Calculations on the (100) surface of FeB (Cmcm) (5.7 Å film) with HSE06 yield a theoretical energy band gap of 0.00 eV. When bulk FeB (Pnma) is measured, the band gap is 0 eV (a metal, no gap).
Calculations on SrNiS₃ (P6₃/mmc) with TASK yield a theoretical energy band gap of 0.00 eV.
With HISS, we obtain for a (100) slab of La₅NiTe₂ (Pbam) (film thickness 12.1 Å) a theoretical energy band gap of 0.00 eV.
Calculations on ordered ZrSiTe₀.₅S₀.₅ (P4mm) with HSE06 yield a theoretical energy band gap of 0.00 eV.
Calculations on a (112̄0) slab of CrTiHfN₃ (P3m1) (film thickness 6.1 Å) with HSE03 (remark: not the ground state) yield a theoretical energy band gap of 0.00 eV.
Calculations on LiNbOsSn (F-43m) with r2SCAN yield a theoretical energy band gap of 0.53 eV.
With HSE06, we obtain for BaIrIn₂ (Cmcm) a theoretical energy band gap of 0.00 eV.
Calculations on La₄Zr₃ScBi₂Sb₂ (C2) with HSE06 yield a theoretical energy band gap of 0.00 eV.
With HSE06+D3(BJ), we obtain for Ac₂SiBr₂ (P3̄m1) a theoretical energy band gap of 0.87 eV.
Calculations on a (001) slab of NbPt₈ (I4/mmm) (film thickness 3.9 Å) with PBEsol yield a theoretical energy band gap of 0.00 eV.
With MS-PBEl, we obtain for W4Ta7Mo5 (P-43m) a theoretical energy band gap of 0.00 eV.
Calculations on the (110) surface of BaY2Ag3 (P4/mmm) (5.2 Å film) with HSE06 yield a theoretical energy band gap of 0.00 eV.